Simulation summary

Q: What does RPBE ΔSCF on r²SCAN+rVV10 geometries give for a Cl atom (in Cl4W; bonded to W; one of 3 alike) of the adsorbed product of the step WCl5 → WCl4* + Cl* on pristine Pt(111) (0.94 nm⁻² coverage) (remark: its lab check passed, but had no case like this; the program warned about the relaxation's electronic state; the product may have lower forms)?
A: The E_B(Cl 2p3/2) (E_F = 0, calibrated to one experimental line) is 198.10 eV.

Task: estimate the RPBE ΔSCF on r²SCAN+rVV10 geometries result for a Cl atom (bonded to W, and to 2 Rh of the surface; one of 2 alike) of intact adsorbed WCl5 on pristine Rh(111) (1.01 nm⁻² coverage) (remark: its lab check passed, but had no case like this; includes a rearrangement of the slab; may be in another magnetic state; at best metastable, as a reacted form is lower).
Answer: E_B(Cl 2p3/2) (E_F = 0, calibrated to one experimental line) 198.70 eV

Task: estimate the PBEsol ΔSCF on r²SCAN+rVV10 geometries result for a Cl atom (in Cl2HSi; bonded to Si; Cl-Si 2.11 Å) of reacted SiHCl3 (split into Cl2HSi (on O) and Cl (on Zn)) on hydroxylated wurtzite ZnO(0001) (5.6 bridging OH/nm²) (0.92 nm⁻² coverage) (remark: its lab check passed, but had no case like this; the slab has an unscreened polarization field; the slab's own field lowers the top's lines by roughly 0.2 eV against the substrate's; other products may be lower).
Answer: E_B(Cl 2p3/2) (adsorbate-free surface E_vac = 0, calibrated to one experimental line) 203.29 eV

Q: What does HSE06 ΔSCF on r²SCAN+rVV10 geometries give for a Cl atom (bonded to Al of the surface) of intact adsorbed SnCl4 on Al₂O₃(0001) (α phase, clean surface) (0.73 nm⁻² coverage) (remark: its lab check passed, but had no case like this; partly dissociated, with a bond stretched by over 18%; at best metastable, as a reacted form is lower)?
A: The E_B(Cl 2p3/2) (adsorbate-free surface E_vac = 0, calibrated to one experimental line) is 203.80 eV.